Calculated properties

When AgCu (11-20) in R-3m, #166 (9.6 Å film) is calculated with DFT-PBEsol, the surface energy γ is 1.3 J/m2.

When ordered W0.5Mo0.5ZrSe4 in Pmm2, #25 is calculated with rev-vdW-DF2, the DOS within ~0.4 eV of EF is 0.577 states/eV per atom and the energy of mixing ΔE_mix (reference states: WMo3Se8 and WZr3Se8, both in space group Pmm2) is 50.45 meV/atom.

We ran DFT-PBEsol on the (11-20) surface of AuAg3 in R-3m (7.2 Å film) and found that its surface energy γ is 1.2 J/m2.

We ran DFT-r2SCAN on Co2PdNi in Pmmm, #47 and found that its net spin moment is 1.2 μ_B/atom.